Computed values

LAK on r²SCAN geometries predicts that a Zn atom (bonded to 5 O at 1.92 to 2.50 Å) in amorphous Ga-Zn oxide (Ga:Zn = 1:5) (defect-free, quenched sample 7) (remark: such values missed their lab check; a learned potential made the glass) has a quadrupole coupling C_Q of ⁶⁷Zn of 22.1 MHz.